{"compound": "ZrB2", "space_group": "P6/mmm", "system": "La migration by the vacancy mechanism, on Zr's site, paired with a vacancy of Zr", "method": "r²SCAN", "remark": "not checked against measurements; may not be converged with the cell's size", "solute–vacancy binding energy (positive = attractive) [eV]": 0.02}
{"compound": "Ti3SiC2", "space_group": "P63/mmc", "system": "vacancy-mediated Cr diffusion, occupying the Si lattice site, associated with a missing Si atom", "method": "RPBE on r2SCAN geometries", "remark": "not checked against measurements", "solute–vacancy binding energy (positive = attractive) [eV]": -0.01}
{"compound": "AlIr", "space_group": "Pm-3m", "system": "vacancy-mediated Re diffusion, occupying the Ir lattice site, associated with a missing Ir atom", "method": "RPBE on r2SCAN geometries", "remark": "not checked against measurements; may not be converged with the cell's size", "solute–vacancy binding energy (positive = attractive) [eV]": -0.17}
{"compound": "AlRh", "space_group": "Pm-3m", "system": "vacancy-mediated Os diffusion, begun from Os on an Al site and an Al vacancy, lowest pair configuration with Os relocated to an Rh site", "method": "r²SCAN", "remark": "not checked against measurements; the host rearranges differently round the pair and the lone vacancy", "solute–vacancy binding energy (positive = attractive) [eV]": 0.53}
{"compound": "Ni3Si", "space_group": "Pm-3m", "system": "vacancy-mediated Pt diffusion, occupying the Ni lattice site, associated with a missing Ni atom", "method": "RPBE on r2SCAN geometries", "remark": "not checked against measurements", "solute–vacancy binding energy (positive = attractive) [eV]": 0.20}
{"compound": "TiRu", "space_group": "Pm-3m", "system": "vacancy-mediated Os diffusion, occupying the Ti lattice site, associated with a missing Ti atom", "method": "optB86b-vdW on r2SCAN geometries", "remark": "not checked against measurements; may not be converged with the cell's size", "solute–vacancy binding energy (positive = attractive) [eV]": 0.11}
{"compound": "TiSi2", "space_group": "Cmcm", "system": "vacancy-mediated Ga diffusion, replacing silicon, paired with a silicon vacancy, with a < c < b", "method": "PBEsol on r2SCAN geometries", "remark": "not checked against measurements", "solute–vacancy binding energy (positive = attractive) [eV]": -0.07}
{"compound": "NbC", "space_group": "Fm-3m", "system": "Ge migration by the vacancy mechanism, on Nb's site, paired with a vacancy of Nb", "method": "optB86b-vdW on r2SCAN geometries", "remark": "not checked against measurements", "solute–vacancy binding energy (positive = attractive) [eV]": -0.06}
{"compound": "Al3Ni2", "space_group": "P-3m1", "system": "vacancy-mediated In diffusion, begun from In on an Ni site and an Ni vacancy, lowest pair configuration with In relocated to an Al site", "method": "RPBE on r2SCAN geometries", "remark": "not checked against measurements; the host rearranges differently round the pair and the lone vacancy", "solute–vacancy binding energy (positive = attractive) [eV]": 0.89}
{"compound": "WSi2", "space_group": "I4/mmm", "system": "vacancy-mediated Be diffusion, occupying the Si lattice site, associated with a missing Si atom", "method": "r²SCAN", "remark": "not checked against measurements; may not be converged with the cell's size", "solute–vacancy binding energy (positive = attractive) [eV]": -0.46}
{"compound": "ZrN", "space_group": "Fm-3m", "system": "vacancy-mediated Ir diffusion, occupying the N lattice site, associated with a missing N atom", "method": "optB86b-vdW on r2SCAN geometries", "remark": "not checked against measurements", "solute–vacancy binding energy (positive = attractive) [eV]": 0.02}
{"compound": "NbN", "space_group": "P-6m2", "system": "vacancy-mediated Ir diffusion, occupying the Nb lattice site, associated with a missing Nb atom", "method": "PBEsol on r2SCAN geometries", "remark": "not checked against measurements", "solute–vacancy binding energy (positive = attractive) [eV]": 1.47}
{"compound": "TiN", "space_group": "Fm-3m", "system": "vacancy-mediated In diffusion, occupying the N lattice site, associated with a missing N atom", "method": "PBEsol on r2SCAN geometries", "remark": "not checked against measurements", "solute–vacancy binding energy (positive = attractive) [eV]": 0.15}
{"compound": "NbSi2", "space_group": "P6222", "system": "vacancy-mediated Be diffusion, occupying the Si lattice site, associated with a missing Si atom", "method": "r²SCAN", "remark": "not checked against measurements", "solute–vacancy binding energy (positive = attractive) [eV]": -0.07}
{"compound": "CuAl2", "space_group": "I4/mcm", "system": "Ir migration by the vacancy mechanism, starting from Ir on Al's site and a vacancy of Al, whose lowest pair has Ir moved to Cu's site", "method": "r²SCAN", "remark": "not checked against measurements; a lower, disordered structure isn't counted; the host rearranges differently round the pair and the lone vacancy", "solute–vacancy binding energy (positive = attractive) [eV]": 0.26}
{"compound": "MoP", "space_group": "P-6m2", "system": "vacancy-mediated Be diffusion, occupying the P lattice site, associated with a missing P atom", "method": "optB86b-vdW on r2SCAN geometries", "remark": "not checked against measurements", "solute–vacancy binding energy (positive = attractive) [eV]": -0.08}
{"compound": "AlRu", "space_group": "Pm-3m", "system": "vacancy-mediated K diffusion, occupying the Ru lattice site, associated with a missing Ru atom", "method": "PBEsol on r2SCAN geometries", "remark": "not checked against measurements; may not be converged with the cell's size", "solute–vacancy binding energy (positive = attractive) [eV]": 0.67}
{"compound": "IrO2", "space_group": "P42/mnm", "system": "vacancy-mediated Au diffusion, occupying the Ir lattice site, associated with a missing Ir atom", "method": "optB86b-vdW on r2SCAN geometries", "remark": "not checked against measurements; a structure wasn't relaxed in its final electronic state", "solute–vacancy binding energy (positive = attractive) [eV]": 0.10}
{"compound": "Ta2C", "space_group": "P-3m1", "system": "Li migration by the vacancy mechanism, on Ta's site, paired with a vacancy of Ta", "method": "r²SCAN", "remark": "not checked against measurements", "solute–vacancy binding energy (positive = attractive) [eV]": 1.03}
{"compound": "MoSi2", "space_group": "I4/mmm", "system": "vacancy-mediated Co diffusion, occupying the Si lattice site, associated with a missing Si atom", "method": "optB86b-vdW on r2SCAN geometries", "remark": "not checked against measurements; may not be converged with the cell's size; a lower resting form in this method isn't counted", "solute–vacancy binding energy (positive = attractive) [eV]": -0.02}
{"compound": "NbB2", "space_group": "P6/mmm", "system": "vacancy-mediated Rh diffusion, occupying the Nb lattice site, associated with a missing Nb atom", "method": "PBEsol on r2SCAN geometries", "remark": "not checked against measurements", "solute–vacancy binding energy (positive = attractive) [eV]": -0.03}
{"compound": "NiSi2", "space_group": "Fm-3m", "system": "vacancy-mediated Ca diffusion, occupying the Si lattice site, associated with a missing Si atom", "method": "optB86b-vdW on r2SCAN geometries", "remark": "not checked against measurements", "solute–vacancy binding energy (positive = attractive) [eV]": 1.12}
{"compound": "RuSi", "space_group": "Pm-3m", "system": "vacancy-mediated Na diffusion, occupying the Ru lattice site, associated with a missing Ru atom", "method": "PBEsol on r2SCAN geometries", "remark": "not checked against measurements", "solute–vacancy binding energy (positive = attractive) [eV]": 0.21}
{"compound": "Al3Ti", "space_group": "I4/mmm", "system": "vacancy-mediated Re diffusion, begun from Re on an Al site and an Al vacancy, lowest pair configuration with Re relocated to an Ti site", "method": "PBEsol on r2SCAN geometries", "remark": "not checked against measurements; the host rearranges differently round the pair and the lone vacancy", "solute–vacancy binding energy (positive = attractive) [eV]": 0.76}
{"compound": "Mo2C", "space_group": "Pbcn", "system": "Bi migration by the vacancy mechanism, on Mo's site, paired with a vacancy of Mo, axes a < c < b", "method": "PBEsol on r2SCAN geometries", "remark": "not checked against measurements; the host rearranges differently round the pair and the lone vacancy", "solute–vacancy binding energy (positive = attractive) [eV]": 2.78}
{"compound": "TaB2", "space_group": "P6/mmm", "system": "vacancy-mediated Fe diffusion, occupying the Ta lattice site, associated with a missing Ta atom", "method": "r²SCAN", "remark": "not checked against measurements; the ideal crystal is unstable in this method", "solute–vacancy binding energy (positive = attractive) [eV]": -0.02}
{"compound": "ScAl", "space_group": "Pm-3m", "system": "Na migration by the vacancy mechanism, on Al's site, paired with a vacancy of Al", "method": "optB86b-vdW on r2SCAN geometries", "remark": "not checked against measurements", "solute–vacancy binding energy (positive = attractive) [eV]": -0.03}
{"compound": "OsAl", "space_group": "Pm-3m", "system": "Pd migration by the vacancy mechanism, on Os's site, paired with a vacancy of Os", "method": "RPBE on r2SCAN geometries", "remark": "not checked against measurements", "solute–vacancy binding energy (positive = attractive) [eV]": 0.21}
{"compound": "Ti2AlC", "space_group": "P63/mmc", "system": "Ni migration by the vacancy mechanism, on Al's site, paired with a vacancy of Al", "method": "r²SCAN", "remark": "not checked against measurements", "solute–vacancy binding energy (positive = attractive) [eV]": 0.22}
{"compound": "Ti2N", "space_group": "P42/mnm", "system": "vacancy-mediated Fe diffusion, occupying the Ti lattice site, associated with a missing Ti atom", "method": "r²SCAN", "remark": "not checked against measurements", "solute–vacancy binding energy (positive = attractive) [eV]": 0.37}
{"compound": "Al3Ru2", "space_group": "I4/mmm", "system": "vacancy-mediated Cr diffusion, occupying the Al lattice site, associated with a missing Al atom", "method": "PBEsol on r2SCAN geometries", "remark": "not checked against measurements", "solute–vacancy binding energy (positive = attractive) [eV]": 0.34}
{"compound": "CoSi2", "space_group": "Fm-3m", "system": "Zn migration by the vacancy mechanism, on Si's site, paired with a vacancy of Si", "method": "r²SCAN", "remark": "not checked against measurements; a structure wasn't relaxed in its final electronic state", "solute–vacancy binding energy (positive = attractive) [eV]": 0.09}